## hydroxylated monoclinic HfO2(001) with 7.6 bridging OH/nm², reaction O-H* + MgCp2 → O-Mg(C5H5)* + CpH (first ligand exchange), periodic surface cell, 1.06 nm²
r2SCAN+rVV10 results
Bader charge of the reacting Mg atom at the transition state: 1.74 e